DFT results

SnZnO2 (space group P-1), neutral Zn vacancy (site 1 of 2), 32-atom cell, from the pure elements by DFT (LDA) (remark: doubtful: it includes the strain energy of another functional's geometry) -> defect formation energy 2.5 eV
Hf3N8TiZr4 (space group Cm), neutral native N interstitial, 48-atom cell, from the pure elements by BEEF-vdW (remark: doubtful: it includes the strain energy of another functional's geometry) -> defect formation energy 3.0 eV
AsS2Sc4Si (space group P2/m), neutral As antisite on the S site (site 2 of 2), 32-atom cell, from the pure elements by hybrid DFT (HSE06) (remark: doubtful: it includes the strain energy of another functional's geometry) -> defect formation energy 0.9 eV
Ba2Rh5Ge4 (space group Fmmm), neutral Rh-on-Ge antisite, 33-atom cell, from the pure elements by hybrid DFT (HSE06) (remark: doubtful: it includes the strain energy of another functional's geometry) -> defect formation energy 2.0 eV
Al2EuGe2 (space group P-3m1), neutral Al antisite on the Eu site, 30-atom cell, from the pure elements by hybrid DFT (HSE06) (remark: doubtful: it includes the strain energy of another functional's geometry) -> defect formation energy 3.2 eV
CaIrMg4 (space group Pmma), neutral Ir-site vacancy, 24-atom cell, from the pure elements by DFT (r2SCAN) -> defect formation energy 1.8 eV
ScTiPd6 (space group P4/mmm), neutral Pd vacancy (next to 8 Pd and 4 Ti), 32-atom cell, from the pure elements by DFT-PBEsol -> defect formation energy 2.2 eV
BaCu2InS4 (space group I-42m), neutral In antisite on the Ba site, 32-atom cell, from the pure elements by hybrid DFT (HSE06) (remark: doubtful: it includes the strain energy of another functional's geometry) -> defect formation energy 4.2 eV
Y7Au2Te2 (space group Imm2), neutral Te vacancy (8-fold site), 33-atom cell, from the pure elements by hybrid DFT (HSE06) (remark: doubtful: it includes the strain energy of another functional's geometry) -> defect formation energy 4.5 eV
Sr2Fe3O3S2 (space group Pbam), neutral Sr vacancy, 40-atom cell, from the pure elements by DFT-PBEsol -> defect formation energy 4.0 eV
Al2Ga3In2N7 (space group Cm), neutral N-site vacancy (next to 2 Al, 1 Ga and 1 In), 42-atom cell, from the pure elements by optB86b-vdW (remark: doubtful: it includes the strain energy of another functional's geometry) -> defect formation energy 4.0 eV
Zr8CN7 (space group P4/mmm), neutral N vacancy (site 2 of 4), 32-atom cell, from the pure elements by DFT (r2SCAN) -> defect formation energy 3.8 eV
ScCoCuIn (space group F-43m), neutral Co-on-In antisite, 32-atom cell, from the pure elements by DFT (r2SCAN) -> defect formation energy 1.3 eV
As4GaIn5P2 (space group P3m1), neutral In antisite on the P site (next to 4 In), 36-atom cell, from the pure elements by DFT-PBEsol (remark: doubtful) -> defect formation energy 2.2 eV
Bi4Ca2Ga (space group I4/mmm), neutral Ga antisite on the Bi site, 28-atom cell, from the pure elements by hybrid DFT (HSE06) (remark: doubtful: it includes the strain energy of another functional's geometry) -> defect formation energy 0.6 eV
AgCa2Ga6Sn (space group P-4m2), neutral Sn antisite on the Ca site, 30-atom cell, from the pure elements by DFT-PBEsol -> defect formation energy 2.4 eV
Ge7SiSn8 (space group P3m1), neutral native Sn interstitial, 48-atom cell, from the pure elements by DFT (r2SCAN) -> defect formation energy 2.3 eV
As6Mg4Rh7 (space group Im-3m), neutral Mg antisite on the As site, 34-atom cell, from the pure elements by hybrid DFT (HSE06) (remark: doubtful: it includes the strain energy of another functional's geometry) -> defect formation energy 0.5 eV
BaMnS2O8 (space group R-3), neutral H interstitial, 36-atom cell, from the pure elements by DFT (r2SCAN) -> defect formation energy 3.7 eV
S3Se5Ta2W2 (space group P3m1), neutral S antisite on the W site (site 2 of 2), 36-atom cell, from the pure elements by rVV10 -> defect formation energy 4.0 eV
Ca2IrSn8 (space group P4/mmm), neutral Sn-site vacancy (site 2 of 3), 33-atom cell, from the pure elements by PET-OMat-S (machine-learned potential) -> defect formation energy 0.5 eV
Pd3Ag5 (space group Cmmm), neutral Pd-on-Ag antisite (site 3 of 3), 32-atom cell, Ag-rich by hybrid DFT (HSE06) (remark: doubtful: it includes the strain energy of another functional's geometry) -> defect formation energy 0.3 eV
Ti2FeIr (space group Fm-3m), neutral O interstitial, 32-atom cell, from the pure elements by BEEF-vdW (remark: doubtful: it includes the strain energy of another functional's geometry) -> defect formation energy -2.1 eV
Ba3Cl2Si (space group Immm), neutral Cl-site vacancy, 30-atom cell, from the pure elements by DFT-PBEsol -> defect formation energy 4.4 eV